Compound & Case & Theory & Remark & ²H C_Q [MHz] & Asymmetry parameter η of the electric field gradient tensor \\
\hline
non-crystalline In–Ga–Zn oxide with [In]:[Ga]:[Zn] = 2:3:1 & H atom (neighbours Ga at 1.67 Å (which has 3 O), Zn at 1.69 Å (3 O); nearest O at 2.55 and 2.55 Å) at interstitial H (charge -1; as H on metal; nearest metals Ga at 1.7 Å, Zn at 1.7 Å, Ga at 2.5 Å, In at 3.5 Å and In at 3.6 Å) & LAK on r²SCAN geometries & such values missed their lab check, which had only other elements; a learned potential made the glass; usually not the lowest form at this charge; includes a lasting rearrangement of the glass & 0.083 & 0.27 \\
amorphous In-Ga-Zn oxide (In:Ga:Zn = 4:1:1) & H atom (of a hydroxyl; nearest O at 0.984 and 1.89 Å; its O has In at 2.14 Å (which has 5 O), Zn at 2.21 Å (4 O), In at 2.27 Å (6 O)) at interstitial H (charge -1; as a hydroxyl; nearest metals In at 2.4 Å, Ga at 2.5 Å, In at 2.5 Å, In at 2.6 Å and Zn at 2.7 Å) & HSE06 on r²SCAN geometries & such values missed their lab check, which had only other elements; a learned potential made the glass; it may ionize in a larger cell; metals trap two of the electrons, and in HSE06 such forms are almost never as stable as charge +1; includes a lasting rearrangement of the glass & 0.234 & 0.06 \\
amorphous ternary oxide containing gallium and zinc in a mole ratio of 2 to 1 & H atom (neighbours Ga at 1.68 Å (which has 3 O), Ga at 1.75 Å (4 O); nearest O at 2.67 and 2.71 Å) at an O vacancy holding two H (charge +2; as one H on metal and a hydroxyl; the missing O was bonded to 2 Ga and 1 Zn; nearest metals Ga at 1.8 Å, Ga at 1.9 Å, Zn at 3.2 Å, Ga at 3.4 Å and Ga at 3.5 Å) & HSE06 on r²SCAN geometries & such values missed their lab check, which had only other elements; a learned potential made the glass & 0.088 & 0.10 \\
non-crystalline In–Ga–Zn oxide with [In]:[Ga]:[Zn] = 1:1:2 & H atom (neighbours Zn at 1.64 Å (which has 4 O), Zn at 1.79 Å (3 O); nearest O at 2.58 and 2.73 Å) at an O vacancy holding one H (charge -1; as H on metal; the missing O was bonded to 1 In and 3 Zn; nearest metals Zn at 1.7 Å, In at 1.8 Å, Zn at 2.2 Å, Zn at 2.5 Å and Zn at 3.5 Å) & HSE06 on r²SCAN geometries & such values missed their lab check, which had only other elements; a learned potential made the glass; it may ionize in a larger cell; metals trap two of the electrons, and in HSE06 such forms are almost never as stable as charge +1 & 0.072 & 0.06 \\
amorphous ternary oxide containing gallium and zinc in a mole ratio of 1 to 2 & H atom (of a hydroxyl; nearest O at 1.011 and 1.56 Å; its O has Ga at 1.90 Å (which has 4 O), Zn at 2.04 Å (4 O), Zn at 2.26 Å (5 O)) at interstitial H (charge +1; as a hydroxyl; nearest metals Zn at 2.3 Å, Zn at 2.5 Å, Ga at 2.6 Å, Zn at 2.8 Å and Zn at 2.9 Å) & LAK on r²SCAN geometries & such values missed their lab check, which had only other elements; a learned potential made the glass & 0.162 & 0.05 \\
non-crystalline In–Ga–Zn oxide with [In]:[Ga]:[Zn] = 1:4:1 & H atom (of a hydroxyl; nearest O at 0.983 and 1.88 Å; its O has Ga at 1.91 Å (which has 4 O), Ga at 1.93 Å (5 O)) at interstitial H (charge +1; as a hydroxyl; nearest metals Ga at 2.4 Å, Ga at 2.4 Å, Ga at 2.8 Å, Zn at 2.9 Å and Ga at 3.0 Å) & LAK on r²SCAN geometries & such values missed their lab check, which had only other elements; a learned potential made the glass & 0.238 & 0.09 \\
amorphous ternary oxide containing indium and gallium in a mole ratio of 1 to 5 & H atom (neighbours Ga at 1.54 Å (which has 3 O), Ga at 2.02 Å (3 O); nearest O at 2.39 and 2.56 Å) at an O vacancy holding one H (charge -1; as H on metal; the missing O was bonded to 1 In and 2 Ga; nearest metals Ga at 1.6 Å, Ga at 2.0 Å, In at 2.2 Å, Ga at 3.3 Å and Ga at 3.3 Å) & HSE06 on r²SCAN geometries & such values missed their lab check, which had only other elements; a learned potential made the glass; metals trap two of the electrons, and in HSE06 such forms are almost never as stable as charge +1 & 0.099 & 0.03 \\
non-crystalline In–Ga–Zn oxide with [In]:[Ga]:[Zn] = 3:1:2 & H atom (neighbours Zn at 1.64 Å (which has 3 O), Zn at 1.90 Å (4 O); nearest O at 2.78 and 2.83 Å; H at 1.88 Å) at two interstitial H from a split H2 (charge 0; as one H on metal and a hydroxyl; the metals nearest to either H are Zn at 1.6 Å, Zn at 1.9 Å, Ga at 2.3 Å, Zn at 2.5 Å and In at 2.7 Å) & r2SCAN & such values missed their lab check, which had only other elements; a learned potential made the glass; includes a lasting rearrangement of the glass & 0.050 & 0.48 \\
amorphous ternary oxide containing gallium and zinc in a mole ratio of 1 to 5 & H atom (neighbours Ga at 1.61 Å (which has 3 O), Zn at 1.86 Å (3 O); nearest O at 2.76 and 2.81 Å) at an O vacancy holding two H (charge +2; as one H on metal and a hydroxyl; the missing O was bonded to 1 Ga and 3 Zn; nearest metals Ga at 1.8 Å, Zn at 1.9 Å, Zn at 2.5 Å, Ga at 3.2 Å and Zn at 3.2 Å) & r2SCAN & such values missed their lab check, which had only other elements; a learned potential made the glass & 0.066 & 0.27 \\
non-crystalline In–Ga–Zn oxide with [In]:[Ga]:[Zn] = 1:2:1 & H atom (of a hydroxyl; nearest O at 0.989 and 1.75 Å; its O has Ga at 1.84 Å (which has 4 O), Zn at 2.11 Å (5 O)) at an O vacancy holding two H (charge +2; as one H on metal and a hydroxyl; the missing O was bonded to 2 Ga and 1 Zn; nearest metals Ga at 1.7 Å, Zn at 2.1 Å, Ga at 2.9 Å, Ga at 3.1 Å and Zn at 3.3 Å) & HSE06 on r²SCAN geometries & such values missed their lab check, which had only other elements; a learned potential made the glass; includes a lasting rearrangement of the glass & 0.219 & 0.12 \\
non-crystalline In–Ga–Zn oxide with [In]:[Ga]:[Zn] = 2:1:3 & H atom (of a hydroxyl; nearest O at 0.967 and 2.56 Å; its O has Zn at 2.05 Å (which has 4 O), Zn at 2.13 Å (4 O), In at 2.29 Å (6 O)) at interstitial H (charge -1; as a hydroxyl; nearest metals Zn at 2.5 Å, Zn at 2.6 Å, In at 2.8 Å, Ga at 3.0 Å and In at 3.2 Å) & r2SCAN & such values missed their lab check, which had only other elements; a learned potential made the glass; it may ionize in a larger cell; metals trap two of the electrons, and in HSE06 such forms are almost never as stable as charge +1; includes a lasting rearrangement of the glass & 0.302 & 0.03 \\
amorphous ternary oxide containing indium and zinc in a mole ratio of 1 to 5 & H atom (of a hydroxyl; nearest O at 0.994 and 3.08 Å; its O has Zn at 1.91 Å (which has 4 O), Zn at 1.94 Å (4 O), Zn at 2.13 Å (5 O)) at interstitial H (charge -1; as a hydroxyl; nearest metals Zn at 2.0 Å, Zn at 2.3 Å, Zn at 2.5 Å, Zn at 2.5 Å and Zn at 2.8 Å) & HSE06 on r²SCAN geometries & such values missed their lab check, which had only other elements; a learned potential made the glass; it may ionize in a larger cell; metals trap two of the electrons, and in HSE06 such forms are almost never as stable as charge +1 & 0.215 & 0.07 \\
non-crystalline In–Ga–Zn oxide with [In]:[Ga]:[Zn] = 5:1:6 & H atom (neighbours Zn at 1.73 Å (which has 3 O), Zn at 1.74 Å (3 O), Zn at 1.95 Å (3 O); nearest O at 2.74 and 2.81 Å) at an O vacancy holding two H (charge 0; as two H on metals; the missing O was bonded to 4 Zn; nearest metals Zn at 1.9 Å, Zn at 1.9 Å, Zn at 1.9 Å, Zn at 2.2 Å and Ga at 3.5 Å) & LAK on r²SCAN geometries & such values missed their lab check, which had only other elements; a learned potential made the glass & -0.043 & 0.65 \\
non-crystalline In–Ga–Zn oxide with [In]:[Ga]:[Zn] = 2:1:2 & H atom (neighbours In at 1.85 Å (which has 5 O), Zn at 2.03 Å (3 O); nearest O at 2.63 and 2.79 Å) at an O vacancy holding two H (charge 0; as two H on metals; the missing O was bonded to 2 In and 1 Zn; nearest metals Zn at 2.0 Å, In at 2.1 Å, Zn at 2.9 Å, In at 3.1 Å and Zn at 3.4 Å) & HSE06 on r²SCAN geometries & such values missed their lab check, which had only other elements; a learned potential made the glass; includes a lasting rearrangement of the glass & 0.037 & 0.44 \\
amorphous In-Ga oxide (In:Ga = 2:1) & H atom (neighbours Ga at 1.57 Å (which has 3 O); nearest O at 2.52 and 2.53 Å) at interstitial H (charge -1; as H on metal; nearest metals Ga at 1.6 Å, In at 2.5 Å, In at 2.8 Å, In at 3.0 Å and Ga at 3.2 Å) & HSE06 on r²SCAN geometries & such values missed their lab check, which had only other elements; a learned potential made the glass; usually not the lowest form at this charge & 0.071 & 0.12 \\
amorphous In-Ga oxide (In:Ga = 1:1) & H atom (of a hydroxyl; nearest O at 0.975 and 2.02 Å; its O has Ga at 2.10 Å (which has 5 O), In at 2.19 Å (6 O), In at 2.28 Å (6 O)) at interstitial H (charge +1; as a hydroxyl; nearest metals In at 2.5 Å, Ga at 2.7 Å, In at 2.7 Å, In at 2.8 Å and Ga at 2.9 Å) & r2SCAN & such values missed their lab check, which had only other elements; a learned potential made the glass & 0.263 & 0.01 \\